The (101̄2) surface plane of hexagonal LaPdSb (P6₃/mmc) (PdSb-terminated, with 2 La beneath) was studied in r²SCAN+rVV10, where its γ_surf equals 1.04 J/m2.

Within r2SCAN, the (110) surface of Ca2SnO4 (Pbam) (ending in Ca over O) is found to have a γ_surf of 1.46 J/m2.